unsupported (111) nanosheet comprising 5 cationic layers of orthorhombic Pca21-HfO2, polar axis c, in-plane lattice relaxed, with areas as cut, bare; one-shot HSE06 on r2SCAN+rVV10 orbitals and geometries (remark: not checked against measurements); polymorph energy of the bulk from which the slab was cut, measured from the monoclinic (P21/c) bulk 71.9 meV per cation
unsupported (111) nanosheet comprising 5 cationic layers of orthorhombic Pca21-ZrO2, polar axis c, with 6 H2O taken up on each face per 46 Å² cell; r2SCAN+rVV10 (remark: not checked against measurements); polymorph energy of the bulk from which the slab was cut, measured from the monoclinic (P21/c) bulk 34.8 meV per cation
a free-standing (111) film of 5 cation layers cut from polar orthorhombic (Pca21) Hf0.5Zr0.5O2, polar axis c, Hf and Zr in alternate planes, 1×2 cell, with 3 × (F⁻ added on the positive face and O replaced by F on the negative face) per 91 Å² cell; r2SCAN on r2SCAN+rVV10 geometries (remark: not checked against measurements); polymorph energy of the bulk from which the slab was cut, measured from the monoclinic (P21/c) bulk 54.6 meV per cation; vacuum level step across the film (positive-polarization side minus negative-polarization side) 0.60 eV